First-principles data

## alpha-Al<sub>2</sub>O<sub>3</sub>, defect pair of N incorporated on the O sublattice and Cu in an interstitial position, charge +2, spin 1, about C1 symmetry, nucleus: O with 1 Cu at 1.93 Å and 4 Al at 1.93 to 2.09 Å, 1.93 Å from the atom with the most spin, mean of 2 alike
HSE results
remark: the sign means little, as η is near 1
quadrupole coupling eQVzz/h of ¹⁷O: -2.84 MHz
field-gradient asymmetry η: 0.99

## monoclinic HfO<sub>2</sub>, defect pair of C incorporated on the O sublattice and Ca incorporated on the Hf sublattice, charge -1, spin 1/2, on the O site with 3 Hf at a mean 2.08 Å, about C1 symmetry, nucleus: O with 3 Hf at 2.05 to 2.09 Å, 2.76 Å from the atom with the most spin
HSE results
remark: the sign means little, as η is near 1
quadrupole coupling eQVzz/h of ¹⁷O: -0.91 MHz
field-gradient asymmetry η: 0.97